Computed values

We ran DFT (PBEsol) on a sheet of PdCo2Ta4Se12 and found that its unit-cell parameter a is 3.358 angstrom, its b lattice parameter is 18.00 angstrom and its thickness excluding van der Waals radii is 5.170 angstrom.
We ran r2SCAN+D3(BJ) on Ba₃V₄O₁₃ (C2/c) (remark: doubtful: it includes the strain energy of another functional's geometry) and found that its E_form is -2.95 eV per atom.
When In substituting for Zn in Ir2Zn2Ga (P4/mbm) (1 in 12) is calculated with r2SCAN+SOC, the density of electronic states g(E) within roughly 0.4 eV on either side of the Fermi level is 0.304 states/eV per atom.
We ran r2SCAN meta-GGA on a (112̄0)-oriented surface of LaScNi₂Ga₂ (P3̄m1) (8.5 Å thick) and found that its avg. NN distance rNN is 2.553 angstrom, its film thickness measured between the outermost atomic centers is 6.491 angstrom and its minimum atomic pair distance r_min is 2.357 angstrom.
When a (100)-oriented surface of Pt₂NiZn (I4/mmm) (7.8 Å thick) is calculated with TM (remark: doubtful: it includes the strain energy of another functional's geometry), the surface energy per unit area is 2.36 J m⁻².
When I substituting for S (site 1 of 2) in a sheet of Mo2S2SeTe (1 in 12) is calculated with HSE06 hybrid DFT (remark: doubtful: the k-mesh, or the interpolation on it, may be too coarse), the vacuum work function is 3.82 eV.
We ran HSE06 hybrid DFT on the (010) surface of K5AuCl4 (C2/m) (6.7 Å film) and found that its electron affinity χ is 1.36 eV.
When C substituting for B in Pd2B (Pnnm) (1 in 8) is calculated with PET-MAD-S 1.6 (machine-learned potential), the substitution energy E_sub is 1.98 eV.